Task: estimate the DFT (r2SCAN) result for Cd3HgSeS2Te (Cm).
Answer: formation energy -0.60 eV/atom